Simulation summary

We ran PBEsol on r2SCAN geometries on an interstitial Rh in organosilicate glass (SiCOH) with a methyl-to-Si ratio of 1 (-1 charge state, Fermi level at the middle of the gap, averaged over supercells using the most stable site in each) (remark: not checked against measurements; the glass is a bond-switching model) and found that its solution energy referenced to bulk Rh is 4.40 eV and its solution energy relative to a free rhodium atom is -2.28 eV.
When an O atom (in O2; bonded to O, and to Si of the surface) of reacted O3 (split into O (on Si) and O2 (on Ge and Si)) on (2×1)-reconstructed Si₀.₅Ge₀.₅(100) with each dimer atom capped by a single H (surface coverage 0.82 nm⁻²) is calculated with r2SCAN ΔSCF on r2SCAN+rVV10 geometries (remark: not checked against measurements; one random arrangement of the alloy; other products may be lower; less sure, as electrons probably drifted into a level that the hole pulls down), the core-level O 1s binding-energy shift (relative to O bonded to 2 O in gaseous O3) is -10.30 eV and the final-state (screening) part of the O 1s shift (relative to O bonded to 2 O in gaseous O3) is -3.54 eV.
We ran HSE06 on r2SCAN geometries on Si3Ge (P-4m2) with P on 3.12% of the Ge sites (3.8×10²⁰ cm⁻³) (ordered alloy, periodic array of neutral dopants, at the undoped r2SCAN lattice, no spin-orbit coupling) (remark: this method missed its lab check) and found that its computed change in Eg with doping (host-like valence edge to host-like conduction edge) is -0.056 eV.
When oxygen vacancy near the a-Al₂O₃/a-SiO₂ interface (2.1 Å from interface 1 in a-Al₂O₃, coordinated by 3 Al) is calculated with r²SCAN (remark: one site in one model; an unsure charge correction; a lower structure may be missing; the same calculation in HSE06 missed its lab check), the effective U for charge state +1 is -0.91 eV.
We ran optB88-vdW//rev-vdW-DF2 on CHCHCCH adsorbed on tetragonal MoSi₂(110) with mixed Mo/Si termination (remark: the same calculation in rev-vdW-DF2 missed its lab check) and found that its ΔE_form (ref. CH₄(g) and H₂(g)) is 3.92 eV.
When the reconstructed fluorinated (010) surface of β-Ga₂O₃, with F in terminal and bridging sites, following adsorption of 2.9 HF per nm² (cell area 1.37 nm²) is calculated with r2SCAN+rVV10 (remark: a rebuilt layer, which a real surface needn't reach; from a provisional projection), the mean H-O ICOHP for added hydrogen bonded to 1 O is -8.67 eV and the mean ICOBI per H–O bond, added H with 1 O neighbors is 0.70.
We ran rev-vdW-DF2 on surface-bound N(CH₃)₂ on aluminum-terminated θ-CuAl₂(001) (remark: this method missed its lab check) and found that its formation energy relative to CH₄(g), NH₃(g) and H₂(g) is 0.85 eV.
When gaseous Sn(acac)⁻ (triplet, anion of: (acetylacetonato)tin) is calculated with ωB97M-V//ωB97X-D3(BJ) (remark: the singlet is spin-contaminated, so the true gap is probably about twice this; a ground state's spin is unsure), the singlet–triplet electronic energy gap (ES − ET) is 0.03 eV.
We ran HSE on a copper interstitial in α-quartz SiO₂ (overall spin moment 1 μB when the defect charge is 0, 0 μB when it is -1, metastable arrangement when it is 0) (remark: one charge is never the lowest (negative U); such values missed their lab check) and found that its structural relaxation energy of the q = 0 state from the atomic positions of the q = -1 state is 1.12 eV, its Huang–Rhys factor S for relaxation in charge state 0 from the geometry of charge state -1 is 38, its effective harmonic phonon energy of the q = 0 potential energy curve in the 0/-1 configuration coordinate diagram is 22 meV, its structural relaxation energy of the q = -1 state from the atomic positions of the q = 0 state is 1.20 eV, its Huang–Rhys factor S for relaxation in charge state -1 from the geometry of charge state 0 is 45 and its effective harmonic phonon energy of the q = -1 potential energy curve in the 0/-1 configuration coordinate diagram is 21 meV.
When an In atom (bonded to 5 O; to 6 O without the defect; 2.23 Å from the defect) at an O vacancy (charge +2; the missing O was bonded to 2 In and 2 Ga; nearest metals In at 2.2 Å, Ga at 2.2 Å, Ga at 2.3 Å, In at 2.4 Å and In at 3.0 Å) in amorphous indium gallium zinc oxide with an atomic ratio of In:Ga:Zn = 3:2:1 is calculated with r²SCAN (remark: not checked against measurements; a learned potential made the glass; includes a lasting rearrangement of the glass; without the cell's charged background, about 0.2 eV higher per unit of positive charge; with the core hole its sign may differ), the initial-state ΔBE(In 1s) vs. the In mean in the defect-free film is 0.34 eV and the In 1s binding energy shift in the initial-state approximation, relative to the same atom without the defect is 0.47 eV.
We ran HSE06 + Boltzmann transport with a constant relaxation time on AgCa₂Si₃ in Fmmm (r2SCAN-optimized geometry with lattice parameters a < b < c) (remark: the same calculation in r2SCAN missed its lab check on Hall coefficients for a constant mean free path; the mean Hall coefficient's sign depends on the scattering that is assumed; so anisotropic that a polycrystal's value can lie far from the mean) and found that its ordinary RH at 295 K (H ∥ a, low-field limit, negative if electron-like) is -1.71 ×10⁻¹⁰ m³/C, its ordinary Hall coefficient R0 at 295 K in a weak field parallel to b (negative for electron-like carriers) is -15.4 ×10⁻¹⁰ m³/C, its ordinary part of the weak-field Hall coefficient at 295 K for H//c (RH < 0 if electron-like) is 15.6 ×10⁻¹⁰ m³/C and its direction-averaged ordinary low-field Hall coefficient RH at 295 K (negative for electrons) is -0.517 ×10⁻¹⁰ m³/C.
When SiH3OH adsorbed on Mo(111) is calculated with optB88-vdW//rev-vdW-DF2 (remark: the same calculation in rev-vdW-DF2 missed its lab check on binding energies), the adsorption free energy in the harmonic approximation at 200 °C and 10 Pa is -0.57 eV, the adsorption free energy in the harmonic approximation at 300 °C and 10 Pa is -0.31 eV and the adsorption free energy in the harmonic approximation at 400 °C and 10 Pa is -0.06 eV.
We ran HSE on interstitial H near the interface of HfO2/SiO2 on Si(001) (6.5 Å into the Si from interface 1, the upper (001) face of Si against SiO2, bonded to 2 Si at charge +1, bonded to 1 Si at charge -1) (remark: one site in one model; its depth differs with its charge; this method missed its lab check) and found that its Fermi energy relative to the Si VBM at which charge states +1 and -1 are equally stable is 0.79 eV, its EC − Et (+1/-1, Si) is 0.34 eV, its +1/-1 CTL referenced to the VBM of amorphous SiO₂ is 4.76 eV, its (+1/-1) charge transition level below the CBM of amorphous SiO₂ is 2.71 eV, its +1/-1 CTL referenced to the VBM of amorphous HfO₂ is 4.00 eV and its (+1/-1) charge transition level below the CBM of amorphous HfO₂ is 1.55 eV.
When the aqueous cleavage of the Ti-O bond of Ti(OH)3-OTi(OH)3 (a cluster model of TiO2) by HCl (3 further explicit waters, etchant at 1 mol/L, its parts already together, a path on which the metal first binds the new group) is calculated with ωB97M-V/SMD//B3LYP-D4 (remark: this method missed its lab check; the metal has fewer neighbors than in many solids, so may react far more easily than its film; the metal may hold too few waters; ωB97M-V's barriers on metals are below measured ones; forms with a further bridge, which can be much lower, were left out), the activation free energy at 25 °C (largest rise from the reactants or any earlier minimum) is 51.7 kJ/mol and the log10(k_Eyring/s⁻¹) per bond at 25 °C with 1 mol/L pre-associated etchant is 3.7.
When a chromium atom occupying a titanium lattice site in anatase TiO₂ in I4₁/amd is calculated with DD-RSH-CAM (remark: less sure for a partly filled d or f shell; a charge may not be stable; this method missed its lab check), the (+1/0) CTL above the VBM is 1.46 eV, the (+1/0) CTL below the CBM is 3.20 eV, the (0/−1) CTL above the VBM is 1.63 eV and the (0/−1) CTL below the CBM is 3.03 eV.
We ran transition-state theory on r2SCAN-D4//PBE0-D3(BJ) on the gas-phase reaction WOCl4 + H2 → W(O)HCl3 + HCl (remark: not checked against measurements) and found that its log10 of the effective first-order rate constant in s⁻¹ for 100 Pa of coreactant at 200 °C is -12.0, its log10 of the effective first-order rate constant in s⁻¹ for 100 Pa of coreactant at 300 °C is -9.2 and its log10 of the effective first-order rate constant in s⁻¹ for 100 Pa of coreactant at 400 °C is -7.2.
We ran optB88-vdW//rev-vdW-DF2 on an adlayer of Cp on Sc/Si-terminated ScSi(010) (axes c < a < b) (A = 1.6 nm²) (remark: not checked against measurements; a forced packing, past saturation) and found that its adlayer formation energy per adsorbate at 5.6/nm², with gaseous CH₄ and H₂ as reference states is 5.20 eV.
When the gas-phase reaction MoCpEt(CO)3 + SiH4 → MoCpH(CO)3 + SiH3Et is calculated with r2SCAN-D4//PBE0-D3(BJ) (remark: not checked against measurements), the 298 K reaction enthalpy is -72.0 kJ/mol.
When the reaction Hf(MeCp)2Me(OMe) → Hf(MeCp)2(OMe)* + Me* (Hf(MeCp)2Me(OMe) = methoxo(methyl)bis(methylcyclopentadienyl)hafnium) at a full inhibitor layer of (dimethylamino)trimethylsilane (bound by SiMe3(NMe2) → SiC5H14N* + ½ H2; 2.0 per nm²) on clean tungsten (110) surface (1.48 nm² slab cell, gas phase at 10 Pa) is calculated with transition-state theory on r2SCAN+rVV10 (remark: not checked against measurements; a product has no bond to the surface, and might desorb; an unconfirmed saddle; the inhibitors move aside, over an unknown barrier; with estimated vibrations), the log10 of the net turnover frequency in s⁻¹ at 150 °C, neglecting competing reactions is -19.4, the log10 of the net turnover frequency in s⁻¹ at 250 °C, neglecting competing reactions is -16.7 and the log10 of the net turnover frequency in s⁻¹ at 350 °C, neglecting competing reactions is -15.2.
When a vacancy in diamond cubic Si in Fd3̄m (charge +1, spin 1/2, about D2d symmetry, nucleus: Si with 4 Si at 2.35 to 2.37 Å, 5.96 Å from the atom with the most spin, mean of 8 alike) is calculated with DD-PBE0 on HSE06 geometries (remark: the ground state is unsure; may not be the lowest state of this charge; not fully relaxed; not the lowest state that a search found), the Voronoi atomic spin population ρ is 0.007 electrons.
When bulk InAs (F-43m) in which Ge substitutes for 6.25% of the As (N_Ge = 1.1×10²¹ cm⁻³) (ordered doping with neutral centers, lattice parameters constrained to undoped r2SCAN+rVV10 values, excluding spin-orbit coupling) is calculated with TASK on r2SCAN geometries (remark: not checked against measurements), the valence band maximum minus Fermi energy for the pristine crystal with an equal number of holes in the rigid-band picture is 0.292 eV and the N(EF) of the undoped host with rigid bands at the same hole concentration is 6.1e+21 per eV per cm³.
When an O atom (bonded to 2 In and 1 Ga; 3.37 Å from the defect) at interstitial H (charge +1; as a hydroxyl; nearest metals In at 2.4 Å, In at 2.6 Å, Ga at 2.7 Å, In at 3.1 Å and In at 3.3 Å) in amorphous indium gallium zinc oxide with an atomic ratio of In:Ga:Zn = 2:2:1 is calculated with r²SCAN (remark: not checked against measurements; a learned potential made the glass; includes a lasting rearrangement of the glass; without the cell's charged background, about 0.2 eV higher per unit of positive charge; with the core hole its sign may differ), the initial-state ΔBE(O 1s) vs. the O mean in the defect-free film is 0.10 eV and the O 1s binding energy shift in the initial-state approximation, relative to the same atom without the defect is 0.10 eV.
We ran PBE0-D3(BJ)//ωB97X-D3(BJ) on the gas-phase ion-pair formation e⁻ + SiMe(NC4H8) → Si(NC4H8)⁺ + CH3⁻ + e⁻ (ligand: pyrrolidino) (remark: not checked against measurements) and found that its thermodynamic threshold (T = 0 K) is 9.44 eV.
We ran HSE06 on r2SCAN geometries on an O atom (bonded to 1 In, 1 Ga and 1 Zn at 1.85 to 2.09 Å) in amorphous InGaZnO4 of low density (5.53 g/cm³) (defect-free, quenched sample 2) (remark: such values missed their lab check; a learned potential made the glass) and found that its nuclear quadrupole coupling constant C_Q of ¹⁷O is 4.44 MHz.